Q: What does r2SCANh give for KHgP$_{3}$O$_{9}$ [P2$_{1}$2$_{1}$2$_{1}$, No. 19]?
A: The calculated band gap is 4.73 eV.

Q: What does r2SCAN+rVV10 give for the Hg$_{2}$In$_{5}$Te$_{2}$ (001) surface [Cmce, No. 64]?
A: The surface energy is 0.46 J/m2.